Compound	Space group	Case	Method	Ionization potential (IP) [eV]
ordered In₀.₂Al₀.₈Sb	I-4m2, no. 119	(100) face, film thickness 8.8 Å	revTPSS	4.81
Cd₂MgSSe₂	Cmc2₁, no. 36	(100) face, film thickness 12.6 Å	r²SCAN	6.49
KCaSbI6	P312	(11-20) surface, 3.9 Å film	HSE	6.52
LiLa2O3H	Immm	(010) surface, 9.3 Å film	r²SCAN	3.79